{"formula": "tetragonal RhCo2(110)", "sg": "No. 139", "xc": "r2SCAN meta-GGA", "WF [eV]": 4.92}
{"formula": "LaAuSb", "sg": "P63/mmc", "case": "(10-14) surface", "xc": "r2SCAN meta-GGA", "WF [eV]": 3.62}